Simulation summary

At the PBEsol level, BaSrCuGe in R3m, No. 160 shows an electron-phonon resistivity at 300 K of 81.8 μΩ-cm. According to r2SCAN, Ru2Rh in P63/mmc has an electron-phonon resistivity at 300 K of 8.9 μΩ-cm. At the PBEsol level, HfZr3CN2 in Imm2 (on the lattice of HfNb3CN2) shows an electron-phonon resistivity at 300 K of 35.0 μΩ-cm. According to PBEsol, SrIrGe3 in I4mm, No. 107 (using the SrNiGe3 cell parameters) has an electron-phonon resistivity at 300 K of 21.5 μΩ-cm. According to PBEsol, YPdAl5 in P4/mmm has an electron-phonon resistivity at 300 K of 12.3 μΩ-cm. At the r2SCAN level, Ti4GaSiN2 in P-6m2 shows an electron-phonon resistivity at 300 K of 28.1 μΩ-cm. According to r2SCAN, TiRuPt in P63/mmc, No. 194 has an electron-phonon resistivity at 300 K of 33.8 μΩ-cm. According to r2SCAN, HfTi5C3N3 in P4mm, No. 99 has an electron-phonon resistivity at 300 K of 25.8 μΩ-cm. According to PBEsol, YScCSe in P-3m1, No. 164 (remark: doubtful) has an electron-phonon resistivity at 300 K of 91.4 μΩ-cm. According to PBEsol, Ta3Ru in P4/mmm, No. 123 has an electron-phonon resistivity at 300 K of 7.9 μΩ-cm. At the r2SCAN level, LaIr2B2N in I4/mmm, No. 139 shows an electron-phonon resistivity at 300 K of 17.6 μΩ-cm. At the PBEsol level, MgSc4Zr in P4/mmm, No. 123 shows an electron-phonon resistivity at 300 K of 65.9 μΩ-cm. At the r2SCAN level, rock-salt hafnium(III) nitride in Fm-3m, No. 225 (-0.8% uniaxial deformation along [111]) shows an electron-phonon resistivity at 300 K of 15.3 μΩ-cm. In the lab, unstrained HfN (fcc, Fm-3m) shows a resistivity of 33 μΩ cm. According to r2SCAN, HfCu4Al in F-43m, No. 216 has an electron-phonon resistivity at 300 K of 27.4 μΩ-cm. At the r2SCAN level, Zn2CuAl in Cmmm, No. 65 shows an electron-phonon resistivity at 300 K of 6.2 μΩ-cm. At the PBEsol level, YLuH4 in P4/mmm, No. 123 (1:1 superlattice) shows an electron-phonon resistivity at 300 K of 12.7 μΩ-cm. At the PBEsol level, SrCuGa in P63/mmc shows an electron-phonon resistivity at 300 K of 21.2 μΩ-cm. According to r2SCAN, AlB2 (aluminium diboride) in P6/mmm, No. 191 has an electron-phonon resistivity at 300 K of 3.9 μΩ-cm. At the r2SCAN level, HfPdNi2Ge2 in P4mm, No. 99 (+3% (001) biaxial strain) shows an electron-phonon resistivity at 300 K of 69.0 μΩ-cm. According to PBEsol, AgIr2Sn2 in P-3m1, No. 164 has an electron-phonon resistivity at 300 K of 15.4 μΩ-cm. According to r2SCAN, Y3Ru2Cu in P4/mmm, No. 123 has an electron-phonon resistivity at 300 K of 13.0 μΩ-cm. According to PBEsol, Sc3Ru2Cu in P4/mmm (on the lattice of Ti3Ru2Cu) has an electron-phonon resistivity at 300 K of 7.6 μΩ-cm. At the r2SCAN level, Zr6C5 in C2/m, No. 12 shows an electron-phonon resistivity at 300 K of 20.5 μΩ-cm. At the PBEsol level, Sc2TaC2 in C2/c shows an electron-phonon resistivity at 300 K of 26.7 μΩ-cm. According to PBEsol, Ta2O3 in C2/c, No. 15 (remark: doubtful) has an electron-phonon resistivity at 300 K of 82.9 μΩ-cm. According to r2SCAN, La2CuAu in Amm2, No. 38 (using the La2PtAu cell parameters) has an electron-phonon resistivity at 300 K of 37.0 μΩ-cm. According to r2SCAN, ScMo2B4 in Immm, No. 71 has an electron-phonon resistivity at 300 K of 18.5 μΩ-cm. According to PBEsol, Co2NiSi6 in P-3m1, No. 164 has an electron-phonon resistivity at 300 K of 8.2 μΩ-cm. According to r2SCAN, TiAlSi in Cmcm, No. 63 (using the TiGaSi cell parameters) has an electron-phonon resistivity at 300 K of 23.8 μΩ-cm. According to PBEsol, BaLaTe2 in R-3m, No. 166 has an electron-phonon resistivity at 300 K of 28.6 μΩ-cm. At the r2SCAN level, PdAl5 in I4/mcm shows an electron-phonon resistivity at 300 K of 16.6 μΩ-cm. At the PBEsol level, Y3PdAl3Si2 in P-62m, No. 189 shows an electron-phonon resistivity at 300 K of 48.0 μΩ-cm.